With DFT (r2SCAN), we obtain for HfGe on GaP(110) an interface energy of -0.15 J/m².

With r2SCAN+rVV10 with HSE06 band edges, we obtain for I4/mcm Co2B(110) on P63mc InN(0001)A (remark: this method failed a lab check: a barrier's change between two metals on one substrate) a Φ_Bn of -0.29 eV and a Φ_Bp of 0.97 eV.

Calculations on GeTe(100) (Fm-3m) deposited on Si3N4(10-10) (P6_3/m) with r2SCAN+rVV10 yield a work per unit area to separate the interface into two free surfaces of 1.56 J/m², a minimum distance across the interface d_min of 1.99 Å and an interfacial dipole energy of -1.39 eV.

With r2SCAN+rVV10 with HSE06 band edges, we obtain for the AlP(110) (F-43m)/CuGaSe2(110) (I-42d) interface (remark: this method missed its lab check) a conduction-band offset (film minus the substrate) of 0.16 eV.